First-principles data

When Mn$_{3}$NiP$_{2}$ in Pmc2$_{1}$ is calculated with PBE, the maximum local spin moment is 2.700 μ_B.